First-principles data

- tetragonal Co1 O6 Ta1 Ti1 [P42nm, #102]: r2SCAN+U energy separation ΔE to the next valence band 0.00 eV
- Nb-1212 (Sr2GdCu2NbO8) [I4/mcm, #140]: r2SCAN+U nearest-neighbour Cu–O distance 1.94 Å, nearest-neighbour Nb–O distance 1.95 Å, nearest-neighbour Gd–O distance 2.39 Å, nearest-neighbour Sr–O distance 2.73 Å